[RPBE//rev-vdW-DF2] the reaction BF* → B* + F* on Ru(0001) (remark: not checked against measurements): reaction energy (each species adsorbed separately) = 1.51 eV
[r2SCAN+rVV10] clean molybdenum (110) surface, reaction C2H5S* → C2H5* + S* at a full inhibitor layer of diethyl sulfide (bound by Et2S → C2H5S* + C2H5*; 2.6 per nm²), 1.54 nm² surface unit cell (remark: this method missed its lab check on layers' densities and losses; other bonds change too; the products may lie far above their lowest places; the reference surface relaxed to a lower form): reaction energy (to the adsorbed products) = -0.54 eV
[rev-vdW-DF2//r2SCAN+rVV10] methylated amorphous SiO2 (a model of SiOCH), with 2.8 Si-CH3 and 1.4 OH per nm², reaction O-H* + Mo(NtBu)2(NMe2)2 → O-Mo(NtBu)2(NMe2)* + HNMe2 (Mo(NtBu)2(NMe2)2 = bis(tert-butylimido)bis(dimethylamido)molybdenum), 1.45 nm² cell (remark: not checked against measurements; one patch of a glass that a learned potential made; the slab may have a lower form): reaction energy (from the separated reactants to the adsorbed products) = -1.60 eV, reaction energy (from the separated reactants to the separated products) = -0.85 eV, desorption energy of the gaseous product = 0.75 eV
[RPBE//rev-vdW-DF2] the reaction CCCCC* → CCC* + C2* on Si-terminated C54-TiSi2(111) (remark: not checked against measurements; the surface itself rearranges): reaction energy (each species adsorbed separately) = 0.68 eV
[rev-vdW-DF2] bond scission in adsorbed C₂H₄ to give 2 CH₂* on Rh(111) (remark: not checked against measurements): reaction energy (each species adsorbed separately) = 0.23 eV
[optB88-vdW//rev-vdW-DF2] CH₃NH(a) → CH₂NH(a) + H(a) on the Co(0001) facet (remark: not checked against measurements): reaction energy (each species adsorbed separately) = 0.00 eV
[optB88-vdW//rev-vdW-DF2] O₂* → 2 O* on acac-precovered Ir(111) (1.9 acac/nm²), 1.61 nm² cell, acac: acetylacetonate (remark: not checked against measurements; an adsorbed state may be short-lived): reaction energy (each species adsorbed separately) = -2.10 eV
[r2SCAN+rVV10//rev-vdW-DF2] CCHCHCHCC* → CCHCHCHC* + C* on Al/Sc-terminated Al₃Sc(111) (remark: not checked against measurements; an adsorbed atom has sunk below the surface): reaction energy (each species adsorbed separately) = -0.60 eV